GaAlP2 [P-4m2, #115], Ge replacing Al, 1 of 8 replaced by PBEsol (remark: doubtful: it includes the strain energy of another functional's geometry) -> substitution energy 1.99 eV
TaVC [P3m1, #156], N replacing C, 1 of 9 replaced by MACE-MPA-0 (machine-learned potential) -> substitution energy -0.74 eV
TiTaSi4 [F222], Ga substituting for Si (10-fold site), 1 in 24 by r2SCAN+SOC (remark: doubtful: it includes the strain energy of another functional's geometry) -> substitution energy 0.25 eV
TaRu [R-3m, #166], Sc replacing Ta, 1 of 16 replaced by PBEsol -> substitution energy -0.33 eV
Y2CdS4 [I41/amd, #141], Tl replacing Cd, 1 of 4 replaced by PBEsol -> substitution energy 1.07 eV
Ga3P2As [P3m1], Si substituting for P (site 2 of 2), 1 in 8 by WC (remark: doubtful: it includes the strain energy of another functional's geometry) -> substitution energy 1.55 eV
TiAl [P-6m2], Pb substituting for Al, 1 in 18 by SevenNet-0 (machine-learned potential) -> substitution energy 0.98 eV
ZrOsP [P31m], Se substituting for P (next to 6 Os and 3 Zr), 1 in 9 by RPBE (remark: doubtful: it includes the strain energy of another functional's geometry) -> substitution energy 1.98 eV
SnSSe [C2], Sb substituting for Se (site 2 of 2), 1 in 8 by LAK (remark: doubtful: it includes the strain energy of another functional's geometry) -> substitution energy 1.97 eV
AlB4Sb5 [Cm, #8], Se replacing Sb (site 2 of 5), 1 of 15 replaced by PET-OMAD-S (machine-learned potential) -> substitution energy 0.69 eV
tetraindium tritelluride [R-3m, #166], Sb replacing In (next to 6 Te), 1 of 16 replaced by PBEsol -> substitution energy 0.45 eV
In3La3TlGa2 [P3, #143], Pb replacing Ga (next to 3 In and 6 La), 1 of 6 replaced by PBE -> substitution energy 0.18 eV
InGa2AlAs4 [P1, #1], Sn replacing Ga (site 2 of 2), 1 of 8 replaced by PBEsol (remark: doubtful: it includes the strain energy of another functional's geometry) -> substitution energy 1.22 eV
InGaP2 [Pm, #6], Sn replacing P (site 4 of 6), 1 of 12 replaced by LDA (remark: doubtful: it includes the strain energy of another functional's geometry) -> substitution energy 1.77 eV
titanium monosilicide [Cmmm, #65], Sc replacing Ti, 1 of 16 replaced by MACE-MPA-0 (machine-learned potential) -> substitution energy 0.18 eV
TaMoS3Se [P3m1, #156], P replacing S (site 1 of 3), 1 of 12 replaced by LDA (remark: doubtful: it includes the strain energy of another functional's geometry) -> substitution energy 2.24 eV
HfNi2Si2 [I4/mmm, #139], Au replacing Ni, 1 of 10 replaced by PBEsol -> substitution energy 1.56 eV
Sn2SiGe3 [P3m1, #156], Al replacing Sn (next to 3 Ge and 1 Si), 1 of 8 replaced by rev-vdW-DF2 (remark: doubtful: it includes the strain energy of another functional's geometry) -> substitution energy -0.16 eV
YRh3B [R-3m, #166], Zr replacing Y, 1 of 7 replaced by PET-MAD-S 1.6 (machine-learned potential) -> substitution energy -0.17 eV
WMoSeSTe2 [P3m1], P substituting for Se, 1 in 4 by PET-OMat-S (machine-learned potential) (remark: doubtful: it includes the strain energy of another functional's geometry) -> substitution energy 0.93 eV
hexagonal sodium phosphide [P63/mmc, #194], Si replacing P, 1 of 6 replaced by PBE (remark: doubtful: it includes the strain energy of another functional's geometry) -> substitution energy 2.28 eV
Cd3S2Se [Cm], P substituting for Se (site 1 of 2), 1 in 6 by PBEsol -> substitution energy 2.10 eV
Mg5Hg3 [P63/mcm, #193], Ga replacing Hg, 1 of 12 replaced by MACE-MPA-0 (machine-learned potential) -> substitution energy 0.22 eV
Mg5ZnO6 [C2/m, #12], N replacing O (next to 4 Mg and 2 Zn), 1 of 12 replaced by PBEsol -> substitution energy 5.22 eV
Mn3Ge [P63/mmc], Al substituting for Ge, 1 in 6 by MACE-MPA-0 (machine-learned potential) -> substitution energy -0.04 eV
In2Ga2AsSb3 [P1, #1], Ti replacing Ga (next to 4 Sb), 1 of 8 replaced by WC (remark: doubtful: it includes the strain energy of another functional's geometry) -> substitution energy 1.06 eV
Ge3Si5 [P3m1, #156], P replacing Si (site 1 of 5), 1-in-20 doping, with -3% equibiaxial strain parallel to (0001) by PBE -> substitution energy 0.28 eV
Pb2TeS [P4/mmm, #123], Sb replacing Te, 1 of 8 replaced by PBE (remark: doubtful: it includes the strain energy of another functional's geometry) -> substitution energy 1.21 eV
LiPdGa2 [Fm-3m, #225], Pb replacing Ga, 1 of 16 replaced by revPBE (remark: doubtful: it includes the strain energy of another functional's geometry) -> substitution energy 1.07 eV
B11 ZrAg, In replacing Ag, 1 of 16 replaced by MACE-MPA-0 (machine-learned potential) (remark: doubtful: it relaxed to a cell whose proportions differ from the given one's by over 8%) -> substitution energy 0.11 eV
CrSi2 [I4/mmm], Ta substituting for Cr, 1 in 9 by AM05 (remark: doubtful: it includes the strain energy of another functional's geometry) -> substitution energy 0.82 eV
rock-salt vanadium carbide, S replacing C, 1 of 16 replaced by r²SCAN (remark: doubtful) -> substitution energy 0.44 eV